Formula  Theory  Transition-state Zr–Br bond length for the bond being broken [Å]  ν_imag of the transition state (magnitude, slab frozen) [1/cm]  q_Bader(ads) at the TS [e]  ZPE(TS) − ZPE(reactant state) [eV]
ZrBr* → Zr* + Br* on the Si-terminated ZrSi2(021) surface (c < a < b setting)  rev-vdW-DF2  3.37  72  0.47  -0.01